{"formula": "Mo(110)-(2×1) with 0.5 ML of O in threefold hollow sites", "case": "surface Mo atom (bonded to 2 O and 10 Mo, and to O of the adsorbate; 1.1 Å below the adsorbate-free surface's top heavy atom) beside intact adsorbed CoCp(CO)2, areal coverage of 0.89 per square nanometer", "xc": "PBEsol ΔSCF on r²SCAN+rVV10 geometries", "remark": "its lab check passed, but had no case like this", "E_B(Mo 3d5/2) (E_F = 0, calibrated to one experimental line) [eV]": 228.31, "XPS chemical shift of Mo 3d5/2 from the substrate component [eV]": 0.41}